When the gas-phase dissociative electron attachment e⁻ + AcOMe → CH3OCO + CH3⁻ (parent molecule: methyl acetate) is calculated with ωB97M-V//ωB97X-D3(BJ) (remark: not checked against measurements), the reaction threshold energy from thermochemistry at 0 K is 4.02 eV.